DFT results

Nb2Si3C5 (#8), neutral Si vacancy (site 2 of 2), supercell size: 30 atoms | AM05 | average DOS within approximately ±0.4 eV of the Fermi level 0.306 states/eV per atom
CsBi2 (#227) | r2SCAN meta-GGA (remark: doubtful) | average DOS within approximately ±0.4 eV of the Fermi level 0.428 states/eV per atom
PtSn4 (#15), neutral Pt vacancy, supercell size: 30 atoms | r2SCAN meta-GGA | average DOS within approximately ±0.4 eV of the Fermi level 0.372 states/eV per atom
fcc palladium, Co at a substitutional site, site fraction 1/27 | GGA-PBEsol (remark: doubtful: the average over energy may be far from the value at the Fermi level itself, and can even change the other way) | average DOS within approximately ±0.4 eV of the Fermi level 1.510 states/eV per atom | electron spin polarization in an energy window around E_F -19.42 %
CoNiSi4 (#166), In at the Si position (10-fold site), site fraction 1/16 | GGA-PBE | average DOS within approximately ±0.4 eV of the Fermi level 0.250 states/eV per atom
Mo3ReS8 (#25), neutral native Mo interstitial, supercell size: 24 atoms | DFT-LDA (remark: doubtful: the cells may differ in a second way, such as a distortion that only some of them made, so their differences needn't come from the stated change) | average DOS within approximately ±0.4 eV of the Fermi level 0.314 states/eV per atom
FePtNi6 (#123), neutral Fe antisite on the Ni site (next to 8 Ni and 4 Pt), supercell size: 32 atoms | GGA-PBEsol | average DOS within approximately ±0.4 eV of the Fermi level 1.137 states/eV per atom | electron spin polarization in an energy window around E_F -48.20 % | net spin magnetic moment per cell 29.39 Bohr magnetons | largest atomic spin magnetic moment 2.794 Bohr magnetons
Ta3Nb2C5 (C2/m) | GGA-PBE | average DOS within approximately ±0.4 eV of the Fermi level 0.327 states/eV per atom
Ti2ZnSn (#47) | GGA-PBEsol | average DOS within approximately ±0.4 eV of the Fermi level 0.779 states/eV per atom
PtPd2NiGe4 (#6), As at the Ge position (next to 2 Ni, 3 Pd and 1 Pt), 12.5% As substitution | r2SCAN meta-GGA | average DOS within approximately ±0.4 eV of the Fermi level 0.322 states/eV per atom
Si3GeC4 (#221) | GFN1-xTB (tight binding) | average DOS within approximately ±0.4 eV of the Fermi level 0.093 states/eV per atom | Hill shear modulus 179.0 GPa | polycrystalline Young's modulus (Hill) 420.2 GPa | ΔH_mix relative to GeC (Fm-3m) and SiC (Fm-3m) -28.01 meV atom⁻¹
GeSiN2 (#122) | GGA-PBE | average DOS within approximately ±0.4 eV of the Fermi level 0.096 states/eV per atom
NiAuAg6In4 (#8) | r2SCAN meta-GGA | average DOS within approximately ±0.4 eV of the Fermi level 0.337 states/eV per atom | ΔH_mix relative to NiAg3In2 (Pm) and AuAg3In2 (Pm) -0.318 meV atom⁻¹
Zr2CSe (#166), neutral Se antisite on the C site, supercell size: 28 atoms | GGA-PBEsol | average DOS within approximately ±0.4 eV of the Fermi level 0.418 states/eV per atom
PbHg2Sn2S5 (#139) | r2SCAN+rVV10 | average DOS within approximately ±0.4 eV of the Fermi level 0.149 states/eV per atom
tungsten mononitride (#194) | LAK | average DOS within approximately ±0.4 eV of the Fermi level 0.389 states/eV per atom
CoPt2NiSi4 (#6), neutral Si vacancy (site 2 of 4), supercell size: 32 atoms | GGA-PBEsol | average DOS within approximately ±0.4 eV of the Fermi level 0.338 states/eV per atom
HfZr2CN2 (P-3m1), neutral Hf-on-Zr antisite, 24-atom cell | vdW-DF-C09 | average DOS within approximately ±0.4 eV of the Fermi level 0.287 states/eV per atom
cobalt monoboride (#62), Ni at the Co position, site fraction 1/16 | r2SCAN meta-GGA | average DOS within approximately ±0.4 eV of the Fermi level 0.273 states/eV per atom
HfNb2C3 (#71) | GGA-PBEsol | average DOS within approximately ±0.4 eV of the Fermi level 0.304 states/eV per atom | maximum zone-centre vibrational frequency of the computational cell 642.5 cm⁻¹ | polarization-averaged intraband plasma energy 6.033 eV | orientationally averaged ρλ figure of merit 10.08 10⁻¹⁶ Ω m² | ΔH_mix relative to HfC (Fm-3m) and NbC (Fm-3m) -13.59 meV atom⁻¹
HfZr2N3 (#164) | DFT-LDA | average DOS within approximately ±0.4 eV of the Fermi level 0.318 states/eV per atom
Ti2CN (#123), neutral Ti vacancy (next to 2 C and 4 N), supercell size: 32 atoms | DFT-LDA | average DOS within approximately ±0.4 eV of the Fermi level 0.249 states/eV per atom
NbWS4, neutral S vacancy (next to 1 Nb and 2 W) in a sheet, 36-atom cell | r2SCAN meta-GGA | average DOS within approximately ±0.4 eV of the Fermi level 0.352 states/eV per atom
copper thiogallate (#31), neutral S vacancy (next to 1 Cu and 3 Ga), supercell size: 32 atoms | GGA-PBE | average DOS within approximately ±0.4 eV of the Fermi level 0.238 states/eV per atom